Calculated properties

We ran DFT-r2SCAN on the point defect Si(i) in RhSi (space group Pnma) (lowest-energy non-dumbbell interstitial found, in an open site) and found that its relaxation volume in a 96-site supercell is 14.8 Å^3 and its net atomic charge of interstitial Si from Bader analysis is 0.73 e.
We ran DFT-r2SCAN on interstitial Cl in Au (space group Fm-3m) and found that its relaxation volume in a 216-site supercell is 36.5 Å^3, its shortest defect–Au distance is 2.40 Å and its net atomic charge of the Cl defect atom from Bader analysis is -0.37 e.
When off-center O_Al in AlMo3 (space group Pm-3n) is calculated with DFT-r2SCAN, the relaxation volume in a 216-site supercell is -0.6 Å^3, the shortest defect–Mo distance is 1.99 Å and the displacement of the O defect atom from its site center is 1.11 Å.
When B on In's site next to interstitial H in zinc-blende InP (space group F-43m) (in its lowest form at each charge) is calculated with DD-r²SCAN, the relaxation volume (charge state -1, electron reservoir at the VBM) is -24.7 Å^3, the relaxation volume for q = -1, EF at the CBM is -38.8 Å^3, the dE_f/dε_∥ ((001) biaxial strain, tension positive, charge state -1, EF = E_VBM) is 100 meV/%, the strain derivative of the defect formation energy for uniaxial stress along [110] (tensile strain positive), charge state -1, EF at the VBM, minimum over defect orientations is 14 meV/% and the formation energy change per unit tensile strain under [110] uniaxial stress, highest value over orientations, q = -1, EF at the valence band maximum is 85 meV/%.